Calculated properties

Compound	Case	Theory	Remark	Result
a 3-atom Co cluster on Si(111), with one H on each top Si atom	lowest form found, including any reaction with the surface	DFT (PBEsol)	the same calculation in r2SCAN+rVV10 missed its lab check; an atom lies within the surface; the lowest form lies wholly beneath the top layer; it reacts with the surface, and a lower structure may well be missing	binding energy per atom against isolated adatoms (positive if bound) 0.46 eV; energy per atom relative to the bulk metal 0.73 eV
Fe2 cluster on Mo(110)	most stable configuration found, no reaction with the surface	r2SCAN+rVV10	this method missed its lab check	binding energy per atom against isolated adatoms (positive if bound) 0.14 eV; energy to detach one atom as an isolated adatom 0.28 eV; energy per atom relative to the bulk metal 0.52 eV; binding energy per atom against free atoms (positive if bound) 4.37 eV
6-atom Nb cluster on the β-Si3N4(10-10) surface terminated by 4.5 NH2 and 4.5 NH per nm²	most stable configuration found, no reaction with the surface	DFT (PBEsol)	the same calculation in r2SCAN+rVV10 missed its lab check; rests on an intact structure that is metastable against reacting with the surface	binding energy per atom against isolated adatoms (positive if bound) 3.41 eV; energy per atom relative to the bulk metal 2.41 eV; energy to split into adsorbed clusters of 4 and 2 atoms 5.21 eV; energy to split into adsorbed clusters of 3 and 3 atoms 4.59 eV
Sb_5 supported on the 0.5 ML (2×1) phase of O chemisorbed in the threefold hollows of W(110)	most stable configuration found, no reaction with the surface	RPBE	the same calculation in r2SCAN+rVV10 missed its lab check; the flat form isn't level	binding energy per atom against isolated adatoms (positive if bound) -0.28 eV; binding energy per atom against free atoms (positive if bound) 2.37 eV; energy to split into adsorbed clusters of 3 and 2 atoms -1.19 eV
6-atom antimony cluster supported on hydroxylated α-Al2O3(0001) bearing 15.3 bridging OH per square nanometre	most stable configuration found, no reaction with the surface	DFT (PBEsol)	the same calculation in r2SCAN+rVV10 missed its lab check	binding energy per atom against isolated adatoms (positive if bound) 2.04 eV; energy to detach one atom as an isolated adatom 2.61 eV; binding energy per atom against free atoms (positive if bound) 2.64 eV; energy to split into adsorbed clusters of 4 and 2 atoms 1.13 eV; energy to split into adsorbed clusters of 3 and 3 atoms 2.10 eV
a 3-atom Pd cluster on bare rutile TiO2(110)	lowest form found, unreacted with the surface	rev-vdW-DF2	the same calculation in r2SCAN+rVV10 missed its lab check; depends on the slab's thickness	binding energy per atom against isolated adatoms (positive if bound) 0.60 eV; energy to detach one atom as an isolated adatom 1.09 eV; energy per atom relative to the bulk metal 1.75 eV; binding energy per atom against free atoms (positive if bound) 2.27 eV
Re_4 cluster on α-cristobalite SiO2(101) with 4.9 single silanols per nm²	most stable configuration found, no reaction with the surface	rev-vdW-DF2	the same calculation in r2SCAN+rVV10 missed its lab check; may include a change of the surface itself; rests on an intact structure that is metastable against reacting with the surface; the flat form isn't level	binding energy per atom against isolated adatoms (positive if bound) 3.64 eV; energy to detach one atom as an isolated adatom 5.61 eV; energy per atom relative to the bulk metal 4.18 eV; binding energy per atom against free atoms (positive if bound) 3.90 eV; energy to split into adsorbed clusters of 2 and 2 atoms 5.18 eV
Bi3 adsorbed on clean wurtzite ZnO(10-10)	most stable configuration found, no reaction with the surface	DFT (PBEsol)	the same calculation in r2SCAN+rVV10 missed its lab check	binding energy per atom against isolated adatoms (positive if bound) 0.91 eV; energy to detach one atom as an isolated adatom 1.06 eV; binding energy per atom against free atoms (positive if bound) 2.57 eV
Sn_2 on clean GaAs(110)	most stable configuration found, no reaction with the surface	rev-vdW-DF2	the same calculation in r2SCAN+rVV10 missed its lab check	binding energy per atom against isolated adatoms (positive if bound) 0.18 eV; energy to detach one atom as an isolated adatom 0.37 eV
Pd_2 cluster on TiN(111) with O at 100% of the next-layer N sites	most stable configuration found, no reaction with the surface	r2SCAN+rVV10	this method missed its lab check; an idealized termination	binding energy per atom against isolated adatoms (positive if bound) 0.14 eV; energy to detach one atom as an isolated adatom 0.27 eV; binding energy per atom against free atoms (positive if bound) 1.96 eV
Bi_2 cluster on monolayer WS2	most stable configuration found, no reaction with the surface	DFT (PBEsol)	the same calculation in r2SCAN+rVV10 missed its lab check	binding energy per atom against isolated adatoms (positive if bound) 1.39 eV; energy to detach one atom as an isolated adatom 2.79 eV; binding energy per atom against free atoms (positive if bound) 1.62 eV
Re_2 on ML 1T-HfS2	most stable configuration found, no reaction with the surface	rev-vdW-DF2	the same calculation in r2SCAN+rVV10 missed its lab check; rests on an intact structure that is metastable against reacting with the surface; a cluster reacted with the surface in this method; its magnetic state differs between methods; the flat form isn't level	binding energy per atom against isolated adatoms (positive if bound) -0.25 eV; energy to detach one atom as an isolated adatom -0.49 eV; energy per atom relative to the bulk metal 4.05 eV; binding energy per atom against free atoms (positive if bound) 4.04 eV
Pd3 cluster on Ag(111)	most stable configuration found, no reaction with the surface	DFT (PBEsol)	the same calculation in r2SCAN+rVV10 missed its lab check	binding energy per atom against isolated adatoms (positive if bound) 0.42 eV; energy to detach one atom as an isolated adatom 0.80 eV; energy per atom relative to the bulk metal 1.05 eV; binding energy per atom against free atoms (positive if bound) 3.40 eV
Au_5 on clean InP(110)	most stable configuration found, no reaction with the surface	r2SCAN+rVV10	this method missed its lab check; may include a change of the surface itself; rests on an intact structure that is metastable against reacting with the surface; the flat form isn't level	binding energy per atom against isolated adatoms (positive if bound) 0.59 eV; energy to detach one atom as an isolated adatom 0.63 eV; energy per atom relative to the bulk metal 0.61 eV; binding energy per atom against free atoms (positive if bound) 3.21 eV; energy to split into adsorbed clusters of 3 and 2 atoms 0.25 eV
Al_4 on clean RuAl(110)	most stable configuration found, no reaction with the surface	DFT (PBEsol)	the same calculation in r2SCAN+rVV10 missed its lab check; a larger cell may hold a lower, longer shape	binding energy per atom against isolated adatoms (positive if bound) -0.06 eV; energy to detach one atom as an isolated adatom -0.28 eV; energy per atom relative to the bulk metal -0.71 eV; binding energy per atom against free atoms (positive if bound) 4.52 eV; energy to split into adsorbed clusters of 2 and 2 atoms -0.29 eV
Sn_3 on clean ZrN(100)	most stable configuration found, no reaction with the surface	RPBE	the same calculation in r2SCAN+rVV10 missed its lab check	binding energy per atom against isolated adatoms (positive if bound) -0.08 eV; energy to detach one atom as an isolated adatom -0.13 eV; binding energy per atom against free atoms (positive if bound) 2.77 eV
Fe4 cluster on Cu(111)	most stable configuration found, no reaction with the surface	RPBE	the same calculation in r2SCAN+rVV10 missed its lab check	binding energy per atom against isolated adatoms (positive if bound) 0.72 eV; energy to detach one atom as an isolated adatom 1.03 eV; energy per atom relative to the bulk metal 1.19 eV; binding energy per atom against free atoms (positive if bound) 3.08 eV; energy to split into adsorbed clusters of 2 and 2 atoms 1.64 eV
Al_4 cluster on monolayer MoSe2	most stable configuration found, no reaction with the surface	rev-vdW-DF2	the same calculation in r2SCAN+rVV10 missed its lab check	binding energy per atom against isolated adatoms (positive if bound) 0.65 eV; energy to detach one atom as an isolated adatom 1.47 eV; energy per atom relative to the bulk metal 1.34 eV; binding energy per atom against free atoms (positive if bound) 2.01 eV; energy to split into adsorbed clusters of 2 and 2 atoms 1.82 eV
Sn_2 on ML 1T-SnS2	most stable configuration found, no reaction with the surface	HSE06+D3(BJ)//r2SCAN+rVV10	the same calculation in r2SCAN+rVV10 missed its lab check	binding energy per atom against isolated adatoms (positive if bound) 0.13 eV; energy to detach one atom as an isolated adatom 0.26 eV; binding energy per atom against free atoms (positive if bound) 2.43 eV
supported Mn_6 cluster on bare β-phase Mo2N(001)	most stable configuration found, no reaction with the surface	RPBE	the same calculation in r2SCAN+rVV10 missed its lab check; rests on an intact structure that is metastable against reacting with the surface	binding energy per atom against isolated adatoms (positive if bound) 0.40 eV; energy to detach one atom as an isolated adatom 0.40 eV; binding energy per atom against free atoms (positive if bound) 2.67 eV; energy to split into adsorbed clusters of 4 and 2 atoms 0.97 eV; energy to split into adsorbed clusters of 3 and 3 atoms 0.96 eV
Sn_4 cluster on monolayer MoTe2	most stable configuration found, no reaction with the surface	rev-vdW-DF2	the same calculation in r2SCAN+rVV10 missed its lab check	binding energy per atom against isolated adatoms (positive if bound) 1.36 eV; energy to detach one atom as an isolated adatom 1.92 eV; energy to split into adsorbed clusters of 2 and 2 atoms 2.00 eV
supported Mn_2 cluster on the θ-TaN(0001) surface with a complete NH layer in the next N positions	most stable configuration found, no reaction with the surface	r2SCAN+rVV10	this method missed its lab check; rests on an intact structure that is metastable against reacting with the surface; the program warned about an electronic state; the slab's magnetism may be an artefact; an idealized termination	binding energy per atom against isolated adatoms (positive if bound) -0.30 eV; energy to detach one atom as an isolated adatom -0.60 eV; binding energy per atom against free atoms (positive if bound) 2.33 eV
Nb_5 on clean GaN(10-10)	most stable configuration found, no reaction with the surface	rev-vdW-DF2	the same calculation in r2SCAN+rVV10 missed its lab check; the intact adatom is only metastable; a larger cell may hold a lower, longer shape	binding energy per atom against isolated adatoms (positive if bound) 0.44 eV; energy to detach one atom as an isolated adatom 0.68 eV
Nb4 on S-deficient monolayer MoS2 (freestanding, one S vacancy per 16 top S sites)	most stable configuration found, no reaction with the surface	DFT (PBEsol)	the same calculation in r2SCAN+rVV10 missed its lab check; each separated part has a vacancy of its own; rests on an intact structure that is metastable against reacting with the surface; the flat form isn't level	binding energy per atom against isolated adatoms (positive if bound) -0.30 eV; energy to detach one atom as an isolated adatom 0.22 eV; energy to split into adsorbed clusters of 2 and 2 atoms -0.33 eV